First-principles data

Sc4PtZn3 [Pmmm]
functional: r2SCAN
computed band gap: 0.0 eV